Calculated properties

ZnSnS2 [Cm, no. 8], 2D sheet, 1 layer by LDA (remark: doubtful) → ionisation energy 6.13 eV
Mg2SSe (100) surface [Pmmn, no. 59], 3.8 Å film by r2SCAN → ionisation energy 5.64 eV
As4S3Te3 [Cm], sheet, 1 layer by rev-vdW-DF2 (remark: doubtful) → ionisation energy 6.17 eV
SbBO3 [P-1], sheet, 2 layers by LDA → ionisation energy 6.07 eV